Computed values

formula, symmetry, method, formation energy [eV/atom]
Fe3 Sb1, P6_3/mmc, r2SCAN, 0.07